Simulation summary

DFT (r2SCAN) run on Bi₂Cd₂S₄IBr (Cm, monoclinic), +3.6% (001) biaxial strain finished: maximum first-shell Cd–neighbour separation r_max = 3.005 Å, strain along the (001) plane normal = -2.971 %
DFT (PBEsol) run on Cd₃SbAs (Cmme, orthorhombic), at 3 GPa finished: maximum first-shell Cd–neighbour separation r_max = 3.643 Å, change in cell volume = -8.129 %
DFT (PBEsol) run on Cd₄SSe₃ (Cm, monoclinic), +3% uniaxial strain parallel to [010] finished: maximum first-shell Cd–neighbour separation r_max = 2.640 Å, mean ε_trans = -1.123 %
DFT (PBE) run on Cd₃MgSe₄ (Amm2, orthorhombic) finished: maximum first-shell Cd–neighbour separation r_max = 2.691 Å
DFT (PBEsol) run on Cd₃S₂Se (P2/m, monoclinic), -1.6% (001) biaxial strain finished: maximum first-shell Cd–neighbour separation r_max = 2.782 Å, strain along the (001) plane normal = 1.545 %
DFT (r2SCAN) run on Zn₃CdS₂Te₂ (Cmm2, orthorhombic) finished: maximum first-shell Cd–neighbour separation r_max = 2.756 Å
DFT (r2SCAN) run on Cd₄BeSe₂Te₃ (Cm, monoclinic), -2% uniaxial strain parallel to [001] finished: maximum first-shell Cd–neighbour separation r_max = 2.828 Å, mean ε_trans = 0.801 %
DFT (PBE) run on CdPb₅Te₆ (C2/m, monoclinic), +3% uniaxial strain parallel to [010] finished: maximum first-shell Cd–neighbour separation r_max = 3.169 Å, mean ε_trans = -0.923 %
DFT (r2SCAN) run on Zn₂CdMgSi₂O₈ (C2, monoclinic), -1% (010) biaxial strain finished: maximum first-shell Cd–neighbour separation r_max = 2.147 Å
DFT (r2SCAN) run on ZnCdTe₂ (Cm, monoclinic), +1.5% (001) biaxial strain finished: maximum first-shell Cd–neighbour separation r_max = 2.845 Å, strain along the (001) plane normal = -1.474 %
DFT (PBEsol) run on Cu₄CdMgSi₂Se₈ (Pm, monoclinic), -2% (001) biaxial strain finished: maximum first-shell Cd–neighbour separation r_max = 2.637 Å, strain along the (001) plane normal = 2.085 %
DFT (LDA) run on cadmium antimonide (Pbca, orthorhombic), -0.75% (001) biaxial strain finished: maximum first-shell Cd–neighbour separation r_max = 3.019 Å, strain along the (001) plane normal = 0.654 %
DFT (r2SCAN) run on Hg3Cd3STe5 (Pmmm), at 1.5 GPa finished: maximum first-shell Cd–neighbour separation r_max = 3.102 Å, change in cell volume = -2.490 %
DFT (r2SCAN) run on Cd₂STe (Cm, monoclinic), +2% (010) biaxial strain finished: maximum first-shell Cd–neighbour separation r_max = 2.878 Å, strain along the (010) plane normal = -1.783 %
DFT (PBE) run on SnCdTe₂ (Cmmm, orthorhombic) finished: maximum first-shell Cd–neighbour separation r_max = 3.125 Å
DFT (PBEsol) run on CdMnTe2 (Cm), -0.75% uniaxial strain along [010] finished: maximum first-shell Cd–neighbour separation r_max = 2.800 Å, mean ε_trans = 0.277 %